Computed values

Within r2SCAN ΔSCF on r2SCAN+rVV10 geometries, a surface Al atom (bonded to F and 3 N; 1.7 Å below the adsorbate-free surface's top heavy atom) beside intact adsorbed AlMe2Cl on AlN(0001) with 3/4 ML of F (1 ML = one per top-layer Al atom) (surface coverage 1.00 nm⁻²) (remark: its lab check passed, but had no case like this; the slab has an unscreened polarization field; the slab's own field lowers the top's lines by roughly 0.55 eV against the substrate's; at best metastable, as a reacted form is lower; a bond of the surface opens) is found to have a ΔBE(Al 2p3/2) vs. the substrate peak of -0.23 eV and an initial-state term of ΔE_B(Al 2p3/2) relative to the substrate line of -0.64 eV.

The band of the skeletal bend at C bonded to Co, O and three Ru (one mode per cell) at the reacting site after the step CoCp(CO)2 → Co(C5H5)(CO)* + CO* on bare Ru(0001) (1.0 nm² cell) was studied in r2SCAN+rVV10 (remark: not checked against measurements; the product may have lower forms), where its IR band intensity per simulation cell (electric field along the surface normal) equals 0.0 km/mol.

Within r2SCAN on r2SCAN+rVV10 geometries, O-doped 2H-MoTe2 (P63/mmc, 6.25% of Te sites substituted, 1.6×10²¹ cm⁻³) (bulk layered structure, periodically repeated neutral impurities, r2SCAN+rVV10 lattice of the pure host, spin-orbit coupling not included) (remark: not checked against measurements) is found to have a free carriers per dopant in the host bands of 0.00.

Migration of the phosphorus interstitial in Ni2Si (space group Pnma) (at the energy minimum P displaces one Si atom and sits on its lattice site) was studied in PBEsol on rescaled r2SCAN geometries (remark: not checked against measurements; the lowest interstitial has a host atom off its site, which may take a high barrier to reach; in the undisturbed crystal it would dissolve less, bind to vacancies more strongly and perhaps move faster; the small cell strains the saddle, raising its energy; reaching this path from the most stable site may cost more), where its activation barrier for 3D migration neglecting zero-point vibrational energy equals 1.08 eV and its ZPE-corrected 3D migration barrier (ZPE from r2SCAN) equals 1.06 eV.

the breakup of surface-bound HCOOH into adsorbed HCO and OH fragments on the (111) face of iridium already carrying 7.8 CO per square nanometer (simulation cell of 1.03 nm² in the surface plane) was studied in harmonic transition-state theory on rev-vdW-DF2 (remark: this method missed its lab check on clean surfaces' barriers; the layer rearranges into a higher form than its reference, and a lower one may exist; any barrier to entering the layer is left out), where its log10 of the reactive uptake coefficient at 300 °C, excluding site blocking by the layer equals -6.6.

TiI4 on N(CH3)2-covered C54 TiSi2(111) (Si-terminated, initially 3.7 N(CH3)2/nm²) (simulation cell of 1.36 nm² in the surface plane) was studied in RPBE//rev-vdW-DF2 (remark: the same calculation in rev-vdW-DF2 missed its lab check on clean surfaces), where its surface binding energy of the adsorbate, E_b (negative if bound) equals 0.06 eV.

The reaction In-O-H* + SiCl4 → In-O-SiCl3* + HCl (next cycle's ligand exchange; following O-H* + InMe3 → O-InMe2* + CH4 and then O-InMe2* + H2O → O-InMe(OH)* + CH4 and then O-InMe(OH)* + H2O → O-In(OH)2* + CH4; the grafted In is bonded to one O and one OH of the surface) on α-cristobalite SiO2(101) surface with 4.9 single silanol groups/nm² (periodic cell with a 1.63 nm² cross section) was studied in RPBE//r2SCAN+rVV10 (remark: not checked against measurements; other bonds change too; the starting surface has a lower form), where its energy of reaction ΔE_r (reactants and products both separated) equals -0.24 eV, its reaction energy from isolated reactants to adsorbed products (before desorption) equals -0.25 eV and its E_des of the gas-phase product equals 0.01 eV.

Within r2SCAN on r2SCAN+rVV10 geometries, an F atom (bonded to 2 Ti of the surface) of reacted NF3 (split into NO (with O from the slab, with no bond to the surface) and 3 × F (on Ti)) on bare (101) surface of anatase TiO2 (surface coverage 0.86 nm⁻²) (remark: other products may be lower) is found to have a F Bader charge (ground state) of -0.70 e, a F Bader charge (core-hole state, incl. hole charge) of -0.02 e and a number of electrons gained by the adsorbate on core-hole formation from Bader analysis, which overestimates the charge transfer of 0.30.

Within DD-r2SCAN, a fluorine–zirconium defect pair (F_O–Zr_Hf) in monoclinic HfO2 (space group P21/c) (ground-state structure at each charge state q) (remark: not checked against measurements) is found to have a minimum principal component of the elastic dipole tensor, charge state -1, Fermi level at the valence band maximum (positive for expansion) of 1.8 eV, a middle of the three eigenvalues of the elastic dipole P, charge state q = -1, Fermi level pinned at the VBM, P > 0 for expansion of 4.3 eV and a P_max(q = -1, E_F = E_VBM), largest eigenvalue of the elastic dipole tensor (positive = expansion) of 13.1 eV.

An O atom (bonded to 3 Ga; 3.14 Å from the defect) at an O vacancy holding two H (charge +2; as one H on metal and a hydroxyl; the missing O was bonded to 3 Ga; nearest metals Ga at 1.8 Å, Ga at 1.8 Å, Ga at 2.3 Å, Ga at 2.9 Å and Ga at 3.3 Å) in amorphous Ga2O3 was studied in HSE06 on r2SCAN geometries (remark: such values missed their lab check; a learned potential made the glass), where its ¹⁷O C_Q equals 4.70 MHz.

Within r2SCAN+rVV10, substitutional point defect Y_B in an unsupported h-BN monolayer (remark: the electrons may not be bound; the conduction band edge is a weakly bound state; such values missed their lab check) is found to have an E_c − ε(0/-) of 1.00 eV.

water-solvated SiF3-SbH2 (initial state, bond at the dash not yet attacked) was studied in ωB97M-V/SMD//B3LYP-D4, where its Wiberg bond order between the central Si and the leaving Sb equals 0.98, its net atomic charge of the silicon centre from intrinsic atomic orbitals equals 1.63 e, its IAO charge on the leaving Sb equals 0.29 e, its HOMO energy equals -9.623 eV and its lowest unoccupied MO energy (orbital may be spatially diffuse) equals 0.764 eV.

MoCl3 adsorbed on Si-terminated Mo3Si(110) with 17.7 × 10¹⁴ atoms/cm² of predeposited Si (simulation cell of 1.35 nm² in the surface plane) was studied in rev-vdW-DF2 (remark: the surface itself rearranges; an adsorbed state may be short-lived; the search may have missed a lower arrangement of the layer), where its shortest Mo–Si bond length between adsorbate and surface equals 2.46 Å, its shortest Cl–Si bond length between adsorbate and surface equals 2.20 Å and its max. Mo-Cl bond length (adsorbate) equals 2.69 Å.

Within r2SCAN+rVV10//rev-vdW-DF2, HCO adsorbed on Mo(110) precovered with 2.3 (EtCp) per nm² (1.75 nm² cell) (remark: the same calculation in rev-vdW-DF2 missed its lab check on clean surfaces) is found to have an E_form (ref. CH4(g), H2O(g), H2(g)) of 0.45 eV.

Within r2SCAN molecular dynamics, the recoil ejection of TiO from the surface of bare TiN(100) modified by 2:1 O-for-N replacement (11.2/nm²) (whole-group outward normal kick of TiO (shared ligands counted), surface bonds 4 Ti-O + 2 O-Ti, Ti depth 0.44 Å below the highest atom, 0.71 nm² cell at 0 K) (remark: not checked against measurements; the threshold for a recoil of one of its atoms alone could be quite different) is found to have a recoil ejection threshold of 10.8 eV and a ratio of threshold recoil energy to frozen-atom removal energy of 0.96.

Substitutional S on the Si site at a perfect 60° dislocation in Si (space group Fd-3m) (Burgers vector 1/2⟨110⟩, line along ⟨110⟩, glide plane (111), core structure: glide set, with a 5/7 ring and its core atoms paired along the line, one defect per 15.4 Å of line) was studied in HSE06 on r2SCAN geometries (remark: the same calculation in r2SCAN missed its lab check), where its dislocation binding energy for a Fermi level 0.23 eV above the valence band maximum, positive if attractive equals 1.08 eV and its dislocation binding energy for a Fermi level 0.73 eV above the valence band maximum, positive if attractive equals 1.90 eV.